Q: What does DFT-r2SCAN give for Mg at the Cu(111)/Ta2N(0001) coincidence interface (trigonal Ta2N, Ta-terminated) (solute coverage 1 atom per 0.72 nm², 13:9 coincidence cell, 13.9° rotation, Ta2N strained -1.2% and -1.2%) (remark: not checked against measurements; an idealized interface, with no sites tried inside the Ta2N; the conductor would break within itself first)?
A: The free-surface segregation energy from a substitutional site in bulk Cu (negative if bound) (solute on the Cu fracture surface) is -0.59 eV.

Task: estimate the DFT-PBEsol result for amorphous Ti54Si36N10 (melt-quenched) (remark: a learned potential made the glass).
Answer: shortest distance from N to the nearest N 2.52 Å, shortest distance from N to the nearest Si 1.86 Å, shortest distance from N to the nearest Ti 1.89 Å, shortest distance from Si to the nearest Si 2.24 Å, shortest distance from Si to the nearest Ti 2.35 Å and shortest distance from Ti to the nearest Ti 2.50 Å

Q: What does CCSD(T)//ωB97X-D3(BJ) give for the gas-phase dissociation ZrMe(OMe) → ZrMe + OCH3 (remark: not checked against measurements; a ground state's spin is unsure; spin-contaminated)?
A: The bond dissociation energy at 0 K is 4.98 eV.

Task: estimate the r2SCAN on r2SCAN+rVV10 geometries result for a surface Rh atom (bonded to 9 Rh, and to F of the adsorbate; 0.1 Å above the adsorbate-free surface's top heavy atom; one of 3 alike) beside intact adsorbed WF6 on bare Rh(111) (coverage 1.01 per nm²).
Answer: Bader charge of Rh (ground state) 0.16 e, Bader charge of Rh (with the core hole, counting its charge) 0.03 e and range of the initial-state Rh 3d5/2 shifts over the like atoms (highest less lowest) 0.12 eV

Task: estimate the DFT-r2SCAN result for a Ga atom (bonded to 5 O at 1.90 to 2.01 Å) (the higher in coupling of 2 such) in amorphous Ga2O3 (a-Ga2O3) (melt-quench model no. 4, without defects) (remark: such values missed their lab check; a learned potential made the glass).
Answer: quadrupole coupling C_Q of ⁷¹Ga 24.5 MHz and field-gradient asymmetry η 0.59

Q: What does B3LYP-D4/C-PCM give for the second transition state in the aqueous cleavage of the Si-O bond of Si(NH2)3-OSiH3 (a cluster model of silicon oxynitride) by acid hydrolysis with H3O⁺ (3 further explicit waters, etchant at 1 mol/L, associative path; at this point: 3 H transfers)?
A: The Si-O distance (bond to the leaving group) is 1.670 Å and the magnitude of the imaginary frequency is 196 cm-1.

Q: What does r2SCAN+rVV10 give for H-for-Se substitution in a freestanding 2H-phase MoSe2 monolayer?
A: The most stable charge with Fermi level in mid gap is 0.00 e.

Task: estimate the DFT (LDA) result for Y,V-codoped polar orthorhombic ZrO2 (Pca2₁) with 9.38% Y and 9.38% V on the cation sites (zero stress, single Zr26Y3V3O64 SQS, single domain, axis 1 ∥ long axis, axis 3 ∥ P (fluorite reference)) (remark: not checked against measurements; uncertain, as one strain is very soft).
Answer: piezoelectric constant d31 0.6 pm/V, piezoelectric constant d32 -3.6 pm/V, piezoelectric constant d15 -2.3 pm/V and piezoelectric constant d24 12.8 pm/V

Q: What does r2SCAN+rVV10 give for the reaction Si-H* + TaCl5 → Si-TaCl4* + HCl (ligand exchange on a hydrogen-ended surface) on Si(100)-(2×1), with one H on each dimer atom (1.18 nm² cell) (remark: its k-points omit Γ, so the gap may be too wide)?
A: The highest occupied level of the slab (before the step, relative to vacuum) is -5.25 eV, the lowest unoccupied level of the slab (before the step, relative to vacuum) is -3.56 eV and the highest occupied level of the slab (after the step, with any gaseous product gone, relative to vacuum) is -5.29 eV.

Task: estimate the B3LYP-D4/C-PCM with no outer waters result for the [Zn(C2H3O2)(H2O)5]⁺ cation in water (octahedral, singlet, ligand bound by 1 carboxyl O; ligand, in any protonation state: acetate).
Answer: O-H bond length of the most positive H 0.971 Å, zero-point energy 452.1 kJ/mol and coordination number of Zn 6

Task: estimate the rev-vdW-DF2 result for an ordered monolayer of C6H6O (R-OH → RO* + H*, R = phenyl, H* on a surface anion) on bare α-Al2O3(0001) (3.41 molecules per nm², 2 per cell) (remark: this kind of calculation missed its lab check; such changes were mostly too negative).
Answer: change in work function on coating (the step in the vacuum level, with no band bending) 0.09 eV

Q: What does optB88-vdW//rev-vdW-DF2 give for the reaction CN* → C* + N* on Ir(111) precovered with 7.8 CH per nm² (1.03 nm² cell) (remark: the same calculation in rev-vdW-DF2 missed its lab check on clean surfaces' barriers; the barrier may be too high, as the path starts above the reactants' lowest state)?
A: The activation barrier from the adsorbed reactant is 3.23 eV, the reverse activation barrier from the separately adsorbed products is 1.85 eV and the energy of the transition state less that on the clean surface, both relative to the gas is 1.41 eV.

Task: estimate the RPBE//rev-vdW-DF2 result for the elementary step CH3CH(CH3)NCH2* + * → CH3CH(CH3)NCH* + H* on CoSi2(111) with Si termination (remark: not checked against measurements).
Answer: reaction energy (each species adsorbed separately) -0.38 eV

Task: estimate the r2SCAN+rVV10 result for monoclinic Hf0.5Zr0.5O2 (P21/c) with La on 6.25% of its metal sites, 1.56% of its O sites vacant as charge compensation and an extra 3.12% vacant without it (zero external stress, random alloy modelled by one Hf15Zr15La2O61 SQS) (remark: not checked against measurements).
Answer: shortest edge of the pseudocubic cell 5.114 Å, middle edge of the pseudocubic cell 5.244 Å and longest edge of the pseudocubic cell 5.269 Å

Q: What does r2SCAN+rVV10//rev-vdW-DF2 give for the reaction acac* → CH3C(CH)O* + CH3CO* on Mo(110) (acac: acetylacetonate) (remark: not checked against measurements)?
A: The reaction energy (each species adsorbed separately) is -0.48 eV.

Q: What does PBEsol on r2SCAN+rVV10 geometries give for a vacancy of O at the 180° domain wall on (010) in polar orthorhombic (Pca21) HfO2 (with the tetragonal pattern reversed and the polar layers in register, which is locally Pbca, charge +2, defect at (0.25, 0.25, 0.25) of the non-polar parent's cell, 4-fold O site, one defect per 53 Å² of wall, wall moving with oxygen staying in its cation tetrahedron) (remark: not checked against measurements; a lower path may be missing; a lower form on the path isn't counted; a well on the path isn't counted; uncorrected for its images' field, which can attract the wall)?
A: The barrier for the wall to step through the defect (easier direction) is 1.271 eV and the barrier for the wall to step through the defect (harder direction) is 1.316 eV.